At the r²SCAN level, KNb3O8 in Cmcm (remark: the highest polar mode's) shows a frequency of the q = 0 transverse optical mode of 993 1/cm.
According to HSE06+D3, vacancy-ordered double perovskite Cs₂SnI₆ (remark: the highest polar mode's) has a frequency of the q = 0 transverse optical mode of 171 1/cm.
According to BEEF-vdW, B1 KBr has a frequency of the q = 0 transverse optical mode of 106 1/cm. Measurements on it find a zone-centre TO phonon of 113 cm⁻¹ (infrared reflectivity oscillator fit).
According to r²SCAN, AlN (remark: the highest polar mode's) has a frequency of the q = 0 transverse optical mode of 680 1/cm. Experiment gives it a zone-centre TO phonon of 670 cm⁻¹ (hexagonal, single crystal, E1, infrared spectroscopy).
At the PBE+D3 level, CdCl2 in R-3m (remark: the highest polar mode's) shows a frequency of the q = 0 transverse optical mode of 200 1/cm.
At the RPBE level, fluorite-type SrCl₂ in Fm3̄m shows a frequency of the q = 0 transverse optical mode of 107 1/cm. As measured, it has a zone-centre TO phonon of 147 cm⁻¹ (fluorite).
According to r²SCAN+D4, chalcopyrite CuInS₂ (remark: the highest polar mode's) has a frequency of the q = 0 transverse optical mode of 324 1/cm.
At the r²SCAN+D3 level, perovskite KCoF₃ in Pm3̄m (remark: the highest polar mode's) shows a frequency of the q = 0 transverse optical mode of 450 1/cm.
At the PBE+D3 level, rock-salt SrS in Fm3̄m shows a frequency of the q = 0 transverse optical mode of 187 1/cm. In the lab, SrS (Fm-3m) shows a zone-centre TO phonon of 185 cm⁻¹.
At the HSEsol level, InP shows a frequency of the q = 0 transverse optical mode of 308 1/cm. As measured, InP (F-43m) has a zone-centre TO phonon of 307 cm⁻¹ (ZnS structure, infrared reflectivity oscillator fit).
According to vdW-DF2, ceria (CeO₂) has a frequency of the q = 0 transverse optical mode of 247 1/cm. Experiment gives it a zone-centre TO phonon of 274 cm⁻¹ (F1u mode).
According to PET-MAD, harmonic, on a structure that the potential relaxed and DFT didn't, rock-salt RbF in Fm3̄m has a frequency of the q = 0 transverse optical mode of 161 1/cm. Experimentally, RbF (Fm-3m) has a zone-centre TO phonon of 156 cm⁻¹ (infrared reflectivity oscillator fit).
At the r²SCAN0 level, rutile MgF2 in P42/mnm (remark: the highest polar mode's) shows a frequency of the q = 0 transverse optical mode of 471 1/cm.
According to rev-vdW-DF2, CaO has a frequency of the q = 0 transverse optical mode of 277 1/cm. When CaO (Fm-3m) is measured, the zone-centre TO phonon is 295 cm⁻¹.
According to GGA-PBE, orthorhombic PdSe₂ (remark: the highest polar mode's) has a frequency of the q = 0 transverse optical mode of 245 1/cm.
At the DFT-LDA level, bromargyrite (AgBr) shows a frequency of the q = 0 transverse optical mode of 96.4 1/cm. In the lab, it shows a zone-centre TO phonon of 79 cm⁻¹ (NaCl type).
According to HSE06+D3, olivine-type LiNiPO₄ (remark: D3 may have made this false; the highest polar mode's) has a frequency of the q = 0 transverse optical mode of 1171 1/cm.
At the MS2 level, NaCl-type CaSe shows a frequency of the q = 0 transverse optical mode of 181 1/cm. Measurements on it find a zone-centre TO phonon of 168 cm⁻¹.
At the B3LYP level, rock-salt LaS in Fm-3m shows a frequency of the q = 0 transverse optical mode of 246 1/cm.
At the r²SCAN+D4 level, HgTe in F4̄3m shows a frequency of the q = 0 transverse optical mode of 104 1/cm. In the lab, it shows a zone-centre TO phonon of 14.63 meV (zinc blende, 290 K, neutron scattering).
At the HSEsol level, rock-salt PbSe in Fm-3m shows a frequency of the q = 0 transverse optical mode of 41.8 1/cm. As measured, it has a zone-centre TO phonon of 44 cm⁻¹ (300 K).
According to HSE, rock-salt MgS has a frequency of the q = 0 transverse optical mode of 233 1/cm. In experiments on MgS (Fm-3m), the zone-centre TO phonon is 251 cm⁻¹ (NaCl type).
According to r²SCAN+D4, zircon-type YVO₄ (remark: the highest polar mode's) has a frequency of the q = 0 transverse optical mode of 827 1/cm.
At the B3LYP level, InTe in Fm3̄m shows a frequency of the q = 0 transverse optical mode of 56.2 1/cm.